Task: estimate the r2SCAN result for Mn2Sb3 [#167].
Answer: main component V_zz of the EFG tensor at Mn -0.48 ×10²¹ V/m², η of the EFG at Mn 0.00, Mn NQCC (absolute value) 3.86 MHz, highest NQR transition frequency for Mn 1.16 MHz, main component V_zz of the EFG tensor at Sb 24.2 ×10²¹ V/m² and η of the EFG at Sb 0.26

Q: What does r2SCAN give for La5SnSi2 [#140]?
A: The main component V_zz of the EFG tensor at Sn is 2.60 ×10²¹ V/m², the η of the EFG at Sn is 0.00, the main component V_zz of the EFG tensor at Si is 3.28 ×10²¹ V/m² and the η of the EFG at Si is 0.23.